DD-PBE0 on HSE06 geometries predicts that the Mg–N complex (Mg$_{\mathrm{In}}$–N$_{\mathrm{O}}$) in bixbyite indium sesquioxide (charge +1, spin 1/2, on the In site with 6 O at a mean 2.19 Å, about C1 symmetry, nucleus: In with 5 O at 2.12 to 2.24 Å and 1 N at 2.29 Å, 2.29 Å from the atom with the most spin) (remark: the isotropic part lacks core polarization) has an isotropic hyperfine coupling constant a$_{iso}$ for ¹¹⁵In of -108 MHz and a ¹¹⁵In dipolar hyperfine coupling T (A∥ = A$_{iso}$ + 2T) of 2.74 MHz.